At the LAK level, gamma''-NbNi3 in I4/mmm shows an electronic DOS in a window of about ±0.2 eV centered on the Fermi energy of 0.398 states/eV per atom and a mean Fermi velocity ⟨v_F⟩ of 4.207 10⁵ m/s.
According to vdW-DF-cx, ScTiCu2 in P4/mmm has an electronic DOS in a window of about ±0.2 eV centered on the Fermi energy of 1.136 states/eV per atom, a mean Fermi velocity ⟨v_F⟩ of 2.334 10⁵ m/s, a DOS spin polarization near E_F of 17.42 % and a maximum spin magnetic moment on a single atom of 0.318 μB.
At the DFT-PBEsol level, trigonal Ti2W7 in P-3m1, #164 shows an electronic DOS in a window of about ±0.2 eV centered on the Fermi energy of 0.726 states/eV per atom.
According to DFT-PBEsol, AlB2-type VB2 in P6/mmm (-2.4% biaxial strain in the (0001) plane) has an electronic DOS in a window of about ±0.2 eV centered on the Fermi energy of 0.405 states/eV per atom, a mean Fermi velocity ⟨v_F⟩ of 4.977 10⁵ m/s, an elastic strain energy of 22.06 meV atom⁻¹ and an avg. in-plane stress (+ = tension) of -19.95 GPa.
At the DFT-r2SCAN level, monoclinic Ru4Cu3Al3 in Cm, #8 ((001) in-plane biaxial strain of -0.8%) shows an electronic DOS in a window of about ±0.2 eV centered on the Fermi energy of 0.860 states/eV per atom, an elastic strain energy of 1.059 meV atom⁻¹ and an avg. in-plane stress (+ = tension) of -1.569 GPa.
According to TM, USiS in P4/nmm (+2.4% biaxial strain in the (001) plane) has an electronic DOS in a window of about ±0.2 eV centered on the Fermi energy of 1.249 states/eV per atom, a DOS spin polarization near E_F of 70.92 %, a maximum spin magnetic moment on a single atom of 1.774 μB, an elastic strain energy of 19.67 meV atom⁻¹ and an avg. in-plane stress (+ = tension) of 6.768 GPa.
At the DFT-PBEsol level, trigonal Sr2CoZnO2Te2 in P3m1, #156 shows an electronic DOS in a window of about ±0.2 eV centered on the Fermi energy of 0.303 states/eV per atom, a DOS spin polarization near E_F of -61.66 % and a maximum spin magnetic moment on a single atom of 1.943 μB.
At the rSCAN level, LiRhCo2C in P4/mmm shows an electronic DOS in a window of about ±0.2 eV centered on the Fermi energy of 0.565 states/eV per atom, a DOS spin polarization near E_F of -27.86 % and a maximum spin magnetic moment on a single atom of 1.643 μB.
According to DFT-PBEsol, LaCoSi2 in Cmcm has an electronic DOS in a window of about ±0.2 eV centered on the Fermi energy of 0.614 states/eV per atom.
At the DFT (LDA) level, Ti2Se3 in R-3m shows an electronic DOS in a window of about ±0.2 eV centered on the Fermi energy of 0.917 states/eV per atom.
According to DFT-PBEsol, tetragonal V2Rh2In in I4/mmm, #139 (lattice fixed to that of Ta2Rh2In) has an electronic DOS in a window of about ±0.2 eV centered on the Fermi energy of 0.970 states/eV per atom.
According to vdW-DF-C09, rhombohedral Zr2IrCo3 in R-3m, #166 has an electronic DOS in a window of about ±0.2 eV centered on the Fermi energy of 1.198 states/eV per atom.
According to DFT (LDA), 2H-NbSe2 in P63/mmc (+4.5% uniaxial strain along [1-100]) has an electronic DOS in a window of about ±0.2 eV centered on the Fermi energy of 0.978 states/eV per atom.
According to LDA (VWN), trigonal ScTiPbN in P-3m1, #164 has an electronic DOS in a window of about ±0.2 eV centered on the Fermi energy of 0.474 states/eV per atom.
According to DFT-r2SCAN, rhombohedral NbMoSi3C5 in R3m, #160 has an electronic DOS in a window of about ±0.2 eV centered on the Fermi energy of 0.383 states/eV per atom.
According to DFT-HSE06, rhombohedral Ni2AuIn4 in R-3m, #166 has an electronic DOS in a window of about ±0.2 eV centered on the Fermi energy of 0.326 states/eV per atom.
At the DFT-PBEsol level, Au7Al in Fm-3m shows an electronic DOS in a window of about ±0.2 eV centered on the Fermi energy of 0.301 states/eV per atom.
According to DFT-r2SCAN, Ir3Co2 in Cmmm has an electronic DOS in a window of about ±0.2 eV centered on the Fermi energy of 0.907 states/eV per atom, a DOS spin polarization near E_F of -11.13 % and a maximum spin magnetic moment on a single atom of 2.053 μB.
At the DFT-r2SCAN level, orthorhombic Ti2Ru7 in Fmmm, #69 (under uniaxial strain of +1% in the [001] direction) shows an electronic DOS in a window of about ±0.2 eV centered on the Fermi energy of 1.209 states/eV per atom, an elastic strain energy of 1.016 meV atom⁻¹ and a uniaxial tensile stress (negative in compression) of 2.089 GPa.
According to DFT-HSE06, orthorhombic La2Ag3Pd in Pmm2, #25 has an electronic DOS in a window of about ±0.2 eV centered on the Fermi energy of 0.645 states/eV per atom.
According to DFT-PBEsol, hexagonal ZrO (under 15 GPa pressure) has an electronic DOS in a window of about ±0.2 eV centered on the Fermi energy of 0.041 states/eV per atom.
According to optB86b-vdW, orthorhombic MoCu in Pmma, #51 has an electronic DOS in a window of about ±0.2 eV centered on the Fermi energy of 0.745 states/eV per atom and a mean Fermi velocity ⟨v_F⟩ of 3.776 10⁵ m/s.
According to DFT-HSE06, Al2Zr2Se3S3 in Pm has an electronic DOS in a window of about ±0.2 eV centered on the Fermi energy of 0.240 states/eV per atom.
According to DFT-HSE06, CaScCu2Ge2 in P-3m1 has an electronic DOS in a window of about ±0.2 eV centered on the Fermi energy of 0.312 states/eV per atom.